First-principles data

When a C atom (bonded to 3 H and In; C-In 2.20 Å) of intact adsorbed (3-dimethylaminopropyl)dimethylindium on amorphous InGaZnO4 with 6.9 OH per nm² (coverage 0.86 per nm²) is calculated with PBEsol ΔSCF on r2SCAN+rVV10 geometries (remark: not checked against measurements; one small patch, and a learned potential made the glass; the surface is metastable, as it has a lower form; partly dissociated, with a bond stretched by over 18%; a bond of the surface opens), the core-level C 1s binding-energy shift (relative to C bonded to 3 H and In in gaseous InMe2(dmp)) is -0.46 eV.
When a C atom (in C4H10O2Sb; bonded to 3 H and C; one of 2 alike) of the adsorbed product of the step Si-H* + Sb(OEt)3 → Si-Sb(OEt)2* + EtOH on Si(100)-(2×1), with one H on each dimer atom (coverage 0.85 per nm²) is calculated with HSE06 ΔSCF on r2SCAN+rVV10 geometries (remark: not checked against measurements; the product may have lower forms; less sure, as electrons probably drifted into a level that the hole pulls down), the core-level C 1s binding-energy shift (relative to C bonded to 3 H and C in gaseous Sb(OEt)3) is -1.04 eV.